Computed values

According to HSE03, orthorhombic Si$_{7}$C (space group Pmm2) (-2.4% axial strain in the [100] direction) has a strain energy per atom of 5.887 meV/atom and an axial stress under uniaxial loading (tensile positive) of -4.815 GPa. At the DFT (PBEsol) level, trigonal In$_{2}$ScN$_{3}$ (space group P-3m1) shows a heat of formation of -0.59 eV atom⁻¹. According to AM05, Ta2V2GeSi (space group P4mm) has a heat of formation of -0.54 eV atom⁻¹. At the DFT (PBEsol) level, KCd2InTe2Se2 (space group Fmm2) shows a conduction-band effective mass of 0.11 mₑ.